Computed values

compound  system  functional  remark  result
Br-terminated Si(100)-(2×1), one Br per dimer atom  etch step (*Si)2(*SiBr)SiBr + H(g) → Si-H-Si, with the radical bridging the two atoms whose bond has parted (H• breaking the Si-Si dimer bond), 1.18 nm² surface cell  r2SCAN+rVV10  its electronic state is in doubt  difference in zero-point vibrational energy between the product and the separated reactants 0.17 eV
bare, unpassivated amorphous InGaZnO₄  surface Ga atom (bonded to 3 O, and to O of the adsorbate; 2.0 Å below the adsorbate-free surface's top heavy atom) beside reacted MoO2Cl2 (split into ClMoO2 (on Ga and O) and Cl (on Zn)), adsorption density 0.86 nm⁻²  r2SCAN+rVV10  one small patch, and a learned potential made the glass; other products may be lower  min. Ga-O bond distance 1.78 Å; length of the longest gallium–oxygen bond 1.86 Å; surface–adsorbate Ga–O bond length 1.89 Å
α-cristobalite SiO₂(101) surface with 4.9 single silanols/nm²  etch step (*O)3SiF + HCl(g) + H2O(g) → (*O)2SiClF + *OH + H2O(g) (HCl breaking the Si-O back bond, with H2O as the proton's relay), 1.63 nm² surface cell  RPBE//r2SCAN+rVV10  r2SCAN+rVV10 missed its lab check on barriers; a better way to the gas may need less; a lower adsorbed state, with the proton already passed, may exist  overall energy barrier (largest increase from any state to a subsequent one, including desorption) 2.05 eV
CH2F2 adsorbed on bare C54-TiSi2(001)  coverage 0.64 per nm², intact  rev-vdW-DF2  not checked against measurements; the thin slab distorts; the surface is metastable, as it has a lower form  E_ads (negative for stable adsorption) -0.52 eV
clean molybdenum (110) surface  reaction MoCp2H2 → MoH(C5H5)2* + H* (MoCp2H2 = bis(cyclopentadienyl)dihydridomolybdenum) at a full inhibitor layer of acetic acid (bound by AcOH → C2H3O* + O* + ½ H2; 3.9 per nm²), 1.54 nm² supercell  optB88-vdW//r2SCAN+rVV10  not checked against measurements; a spectator ligand has slipped on or left its metal  adsorbed-product state energy with respect to the isolated reactants -0.52 eV
SiH(CH₃)₃ on the (0001) surface of ruthenium precovered with 11.8 silicon atoms per nm²  surface cell area 1.02 nm²  rev-vdW-DF2  the surface itself rearranges; the layer rearranges into a lower form than its reference  length of the C–Si bond in the adsorbed state 1.88 Å; length of the Si–H bond in the adsorbed state 1.53 Å
baddeleyite-type HfO₂  P incorporated on the Hf sublattice, net magnetization 0 μB (q = +1), 1 μB (q = 0), metastable geometry for q = +1  HSE  one charge is never the lowest (negative U); one vibration describes it poorly; such values missed their lab check  Huang-Rhys parameter for charge state +1, from the relaxed geometry of charge state 0 40; effective vibrational energy ħΩ of the charge +1 state along the +1/0 configuration coordinate 66 meV; effective vibrational energy ħΩ of the charge 0 state along the +1/0 configuration coordinate 32 meV
clean NiAl(110) surface  As atom (in AsH; bonded to H, and to 2 Ni and 2 Al of the surface) of reacted AsH3 (split into AsH (on Al and Ni) and 2 × H (on Ni)), adsorption density 1.08 nm⁻²  r2SCAN+rVV10  other products may be lower  bonded As–H distance 1.51 Å; bond length between adsorbate As and surface Ni 2.32 Å; bond length between adsorbate As and surface Al 2.49 Å; height along the surface normal, measured from the adsorbate-free slab's topmost heavy atom 1.4 Å
gaseous ZnCl(NH2)  -  PBE0-D3(BJ)  -  Zn-Cl bond distance, center to ligand 2.074 Å; Zn-N bond distance, center to ligand 1.801 Å; IAO partial charge of the central Zn atom 1.33 e; net Bader charge on the Zn center 1.08 e
gas-phase reaction Ge2H6 → GeH3 + GeH3  -  a collision-limit estimate on r2SCAN-D4//PBE0-D3(BJ)  not checked against measurements  maximum possible log10 k∞ at 200 °C, k∞ in s⁻¹ -12.5; maximum possible log10 k∞ at 300 °C, k∞ in s⁻¹ -7.3; maximum possible log10 k∞ at 400 °C, k∞ in s⁻¹ -3.6
gaseous Ga(C5H6ClO2)3 (C5H6ClO2 has SMILES CC(=O)C(Cl)=C(C)[O-])  from the crystal with space group C2/c, 2 formula units per primitive cell, hypothetical packing copied from the Al analogue  rev-vdW-DF2  -  dipole moment 0.37 D; average Ga-O bond distance 1.972 Å
LiF(100)  reaction Li* + F* + HNMe2(g) → Li(NMe2)* + HF(g) at a top Li atom (originally bonded to 5 F), 1.18 nm² cell  rev-vdW-DF2//r2SCAN+rVV10  not checked against measurements  ΔE_rxn for the ligand-uptake step 2.90 eV
hydroxyl-covered (0001) face of alpha-Al₂O₃ with 15.3 bridged OH groups/nm²  band of the bend of OH bonded to two Al and Hf (the lower in wavenumber of 2 such; 2 modes per cell) at the reacting site after the step O-HfCl3* + H2O → O-HfCl2(OH)* + HCl (earlier: HfCl4 binds at O-H and loses Cl as HCl), cell area 1.4 nm²  GGA-PBEsol  not checked against measurements; the product may have lower forms; less sure, as it couples to atoms that were held; rough, from few k-points  absolute IR intensity A per cell (E ∥ surface, both directions summed) 890 km/mol